Computed values

At the vdW-DF-cx level, cubic Laves phase CaAl2 shows a K_0 of 59 GPa. As measured, it has a bulk modulus of 47 GPa. According to r2SCAN0, zinc-blende ZnTe has a θ_D of 234 K. As measured, it has a Debye temperature of 225 K (cubic, single crystal).